DFT results

compound	symmetry	case	functional	remark	quadrupole coupling constant CQ(²⁷Al) [MHz]	spin-up minus spin-down electron count in the atom's Voronoi cell [electrons]
aluminum nitride	-	nearest-neighbor Be_Al–C_N pair, charge +1, spin 1/2, about Cs symmetry, nucleus: Al with 3 N at 1.86 to 1.88 Å and 1 C at 1.94 Å, 1.94 Å from the atom with the most spin	DD-PBE0 on HSE06 geometries	this charge is never the stable one	3.88	0.009
α-Al2O3	R-3c	Co on Al's site, charge -2, spin 1, about C3 symmetry, nucleus: Al with 6 O at 1.78 to 2.00 Å, 3.56 Å from the atom with the most spin, mean of 3 alike	r2SCAN on HSE06 geometries	-	-5.67	0.001